cubic SnS (tin monosulfide) in #215 by r2SCAN+rVV10 -> density 4.91 g/cm³, energy above competing phases 80 meV/atom, cohesive energy 3.71 eV/atom [expt.: SnS (Pnma): density = 5.08 g/cm³ (288 to 298 K), cohesive energy = 682 kJ/mol, or 3.53 eV per atom (heats of formation)]